DFT results

Ti2AgCu (space group P4mm), +3.38% shear strain between [001] and [100] / DFT (PBEsol) / theoretical band gap: 0.00 eV
chalcopyrite CuAlS2 (space group I-42d), on the lattice of CuGaS2 / DFT (PBEsol) / ⟨dNN⟩: 2.278 Å / Al-site bond length averaged over the 4 nearest neighbours: 2.275 Å
NbSnS4, two-dimensional crystal / DFT (PBEsol) / work function φ: 5.67 eV
PbGe (space group F-43m, No. 216), at 4.5 GPa / DFT (PBEsol) (remark: doubtful) / enthalpy relative to the NiAs-type phase: 133.2 meV per atom
TiVSi4 (space group Amm2) / MACE-MPA-0 (machine-learned potential) / min. optical phonon freq. at Γ (imag. as negative): 150.1 cm⁻¹
In2NP (space group R3m, No. 160) / DFT (PBEsol) / N(E) within ~0.2 eV of EF: 0.127 states/eV per atom
BaPbSn2O6 (space group P4/mmm) / PBE+U (remark: doubtful) / hole effective mass (harmonic mean over directions): 1.465 m_0
CdMnTe2 (space group Cmmm), +2% biaxial strain in the (100) plane / DFT (PBE) / V/N: 27.0 Å³ per atom